DFT results

[optB88-vdW//rev-vdW-DF2] the reaction CH2NH* → CHNH* + H* on Si-terminated TiSi(210) (axes b < c < a) (remark: not checked against measurements): reaction energy with each species adsorbed separately = 0.10 eV
[ωB97M-V/C-PCM//B3LYP-D4] splitting of the Ge-H bond of the SiGe model compound GeH2(SiH3)-H by the F⁻ anion in water, 3 further explicit waters, etchant at 1 mol/L, direct path with no adduct (remark: this method missed its lab check; the change with temperature is unreliable; ωB97M-V's barriers for Ge and SiGe are far above those from measured etch rates): per-bond log10 TST rate (rate in s⁻¹) for 1 M etchant at T = 80 °C = -15.1
[PBE0-D3(BJ)//ωB97X-D3(BJ)] gaseous Mo(acac)⁻, quintet, anion of: (acetylacetonato)molybdenum (remark: the triplet is spin-contaminated, so the true gap may differ much; a ground state's spin is unsure): triplet energy relative to the quintet (without ZPE) = 0.20 eV
[r²SCAN molecular dynamics] SiC [P63mc], recoiling C atom, 4H polytype, on one of the polytype's inequivalent sites, bonded to 4 Si, 192-atom cell at 0 K, kicked along [-0.03 -0.97 1 0.8], 57° from pointing at a bonded neighbour, on a line that passes 1.6 Å from the Si atom 4.1 Å ahead, one trajectory after a recoil of 22.6 eV: ΔE_pot at 272.11 fs (relative to the pristine crystal) = 15.32 eV, ΔE_pot at 407.2 fs (relative to the pristine crystal) = 13.94 eV
[HSE06 on r²SCAN geometries] a-In-Ga-O (cation ratio In:Ga = 1:2), O atom (neighbours Ga at 1.89 Å (which has 3 O), In at 2.12 Å (5 O), In at 2.31 Å (5 O), In at 2.38 Å (6 O); 3.38 Å from the defect) at an O vacancy (charge +1; the missing O was bonded to 3 Ga; nearest metals Ga at 1.8 Å, Ga at 2.0 Å, Ga at 2.2 Å, In at 3.3 Å and Ga at 3.4 Å) (remark: a learned potential made the glass; this form is never the stable one in HSE06): s-projected atomic spin population (PAW sphere) = 0.006 electrons, α minus β p-electron population in the atom's PAW sphere = 0.074 electrons
[HSE06 on r²SCAN geometries] amorphous indium gallium zinc oxide with an atomic ratio of In:Ga:Zn = 2:2:1, O atom (bonded to 2 In and 1 Ga; 3.06 Å from the defect) at interstitial H (charge -1; as a hydroxyl; nearest metals Ga at 2.5 Å, In at 2.7 Å, Ga at 3.2 Å, In at 3.2 Å and Ga at 3.5 Å) (remark: such values missed their lab check; a learned potential made the glass; it may ionize in a larger cell; metals trap two of the electrons, and in HSE06 such forms are almost never as stable as charge +1; includes a lasting rearrangement of the glass): ¹⁷O quadrupole coupling C_Q (eQV_zz/h) = 5.32 MHz
[DFT-LDA] rutile TiO2 codoped with 1 Al_Ti and 1 F_O per 8 f.u., lowest arrangement found, (001) film at 0% biaxial strain, space group Cm, the ideal rutile cell's axes a ≤ b (remark: not checked against measurements; undoped rutile TiO2 comes out much too soft; includes local shifts around the defects): average Ti polar off-centering along a = 0.007 Å, average polar displacement of Ti along b = 0.007 Å, average c-axis polar displacement of titanium atoms = 0.052 Å, P_ion (formal charges) = 9.0 μC/cm²
[scalar-relativistic CCSD(T)] S + S system (two neutral atoms in free space), lowest electronic state found, head-on collision, by centre-of-mass energy (remark: not checked against measurements): closest-approach distance at 1 eV = 1.490 Å, closest-approach distance at 3 eV = 1.442 Å, closest-approach distance at 10 eV = 1.330 Å, closest-approach distance at 30 eV = 1.165 Å, closest-approach distance at 100 eV = 0.919 Å, closest-approach distance at 300 eV = 0.651 Å
[PBE0-D3(BJ)] gas-phase reaction AlCl3(thf) → AlCl3 + THF, thf: tetrahydrofuran: Al-O bond length to the leaving ligand in the reactant = 1.886 Å, total Wiberg-Mayer bond order to the leaving ligand = 0.38, inverse compliance constant of the breaking bond = 159 N/m, total Bader charge of the departing ligand in the reactant complex = 0.01 e, bond snapping energy (electronic, unrelaxed fragments) = 198 kJ/mol
[HSE06 + Boltzmann transport with a constant mean free path] Lu5Ir3 [P6_3/mcm], r2SCAN structure (remark: not checked against measurements): [ρ(B) − ρ(0)]/ρ(0) (orbital, B ⊥ J, mean of three axes, Bλ = 100 T nm) = 3.6 %, [ρ(B) − ρ(0)]/ρ(0) (orbital, B ⊥ J, mean of three axes, Bλ = 1000 T nm) = 74 %, longitudinal orbital magnetoresistance Δρ/ρ at Bℓ = 100 T nm, averaged over three axes = 2.0 %, longitudinal orbital magnetoresistance Δρ/ρ at Bℓ = 1000 T nm, averaged over three axes = 26 %
[B2GP-PLYP-D3(BJ)//ωB97X-D3(BJ)] gas-phase dissociative ionization e⁻ + SnMe2Et → SnMeEt + CH3⁺ + 2 e⁻ (remark: not checked against measurements): 0 K thermochemical threshold energy = 11.36 eV
[rev-vdW-DF2] the reaction W(CH3)* → W* + CH3* on W(110) (remark: this method missed its lab check): activation energy (Ea) relative to the adsorbed reactant state = 0.30 eV
[ωB97M-V//r²SCAN+rVV10 with a CCSD(T) cluster correction] otherwise hydrogen-covered silicon (001)-(2×1) surface, reaction SiH2Cl* + H* → SiH2* + HCl(g) (elimination from an adsorbed fragment; the group's Cl leaves with the other site's H, and its Si atom bonds to that site) at the two atoms of one dimer (Si-SiH2Cl and Si-H), 2.36 nm² cell (remark: not checked against measurements): activation energy from the start of the reaction path = 3.00 eV, backward barrier from the adsorbed products = 0.93 eV
[HSE06 on r²SCAN+rVV10 geometries] a free-standing (010) film of 6 cation layers cut from polar orthorhombic (Pca21) HfO2, polar axis c, with 1 × (O replaced by 2 F) on each face per 26 Å² cell (remark: not checked against measurements; the k-mesh can miss a band edge): ionization energy averaged over both surfaces = 9.86 eV, χ (mean of both faces) = 3.80 eV, theoretical bandgap energy (counting any surface states) = 6.06 eV
[ωB97X-D3(BJ)] gaseous dmp, name: 3-dimethylaminopropyl radical: zero-point vibrational energy (ZPVE) = 4.448 eV
[rev-vdW-DF2//r²SCAN+rVV10] β-Si3N4(0001) surface with OH and NH densities of 6.0 and 6.0 nm⁻², respectively, reaction O-H* + Ru(PhEt)(Et-chd) → O-Ru(Et-chd)(PhEt·H)* (Ru(PhEt)(Et-chd) = (1-ethyl-1,4-cyclohexadiene)(ethylbenzene)ruthenium), 1.50 nm² cell (remark: not checked against measurements; the slab has a lower form): energy of the adsorbed products relative to the separated reactants = -0.03 eV
[PBEsol ΔSCF on r²SCAN+rVV10 geometries] bare Ru(0001) slab, surface Ru atom (bonded to 9 Ru, and to 2 C of the adsorbate; 0.1 Å above the adsorbate-free surface's top heavy atom; one of 2 alike) beside intact adsorbed 3-hexyne, coverage 0.99 per nm² (remark: its lab check passed, but had no case like this): Ru 3d5/2 core-level binding energy relative to EF (calibrated against one experimental peak) = 279.84 eV, ΔBE(Ru 3d5/2) vs. the substrate peak = -0.15 eV
[LAK ΔSCF on r²SCAN geometries] a-Ga2O3, nearest metal to an H on metal at an O vacancy holding two H (charge +2) (remark: not checked against measurements; a learned potential made the glass): 1σ of the Ga 2p CLS (N = 4 sites with Ga as that atom) = 0.31 eV
[optB88-vdW//r²SCAN+rVV10] amorphous TiO2 surface with an OH density of 4.1 nm⁻², reaction O-H* + HfCl4 → O-HfCl3* + HCl at a full inhibitor layer of bis(dimethylamino)dimethylsilane (bound by SiMe2(NMe2)2 + H* → SiC4H12N* + C2H7N; 2.0 per nm²), 1.46 nm² cell (remark: not checked against measurements; one patch of a glass that a learned potential made; the separated products may be too high): overall reaction energy, separated reactants to separated products = -0.22 eV
[PBEsol on r²SCAN geometries] TiAlN2 [I4_1/amd], substitutional Si on the N site, an ordered alloy (remark: not checked against measurements): solution energy of Si relative to bulk Si and N2 = 8.28 eV
[PBE0-D3(BJ)//ωB97X-D3(BJ)] gaseous InCl(NH2), name: amidochloroindium (remark: not checked against measurements): ionisation energy (vertical) = 8.49 eV, AIE = 7.44 eV, electron affinity (vertical) = 1.95 eV, adiabatic electron affinity = 2.45 eV, VDE (anion) = 2.84 eV
[HSE06 on r²SCAN geometries] a-In-Zn-O (cation ratio In:Zn = 1:2), In atom (bonded to 5 O; 3.84 Å from the defect) at an O vacancy holding one H (charge +1; as H on metal; the missing O was bonded to 3 In and 1 Zn; nearest metals Zn at 2.1 Å, In at 2.1 Å, In at 2.6 Å, In at 3.1 Å and In at 3.2 Å) (remark: such values missed their lab check, which had only other elements; a learned potential made the glass; the sign means little, as η is near 1): ¹¹⁵In C_Q = -185 MHz
[B2GP-PLYP-D3(BJ)//ωB97X-D3(BJ)] reaction InH(OH2)(g) → InH(g) + H2O(g) (remark: not checked against measurements): bond dissociation energy at 0 K = 0.26 eV
[r2SCAN meta-GGA] wurtzite GaN, W interstitial defect, charge +4 (remark: such values missed their lab check): initial-state N 1s core-level shift ΔEB with respect to the perfect crystal for the atom at 1.8 Å from the defect centre = 2.95 eV, initial-state N 1s core-level binding energy shift relative to the pristine crystal, averaged over 2 atoms at 2.2 Å from the defect center (lower value of 2 inequivalent site types at that distance) = 2.31 eV, mean N 1s BE shift vs. defect-free bulk in the initial-state approximation (2 atoms 2.2 Å from the defect centre, higher-valued of 2 groups at this distance) = 2.47 eV, initial-state N 1s core-level shift ΔEB with respect to the perfect crystal for the atom at 2.8 Å from the defect centre = 1.85 eV, initial-state N 1s core-level shift ΔEB with respect to the perfect crystal for the atom at 3.7 Å from the defect centre = 1.45 eV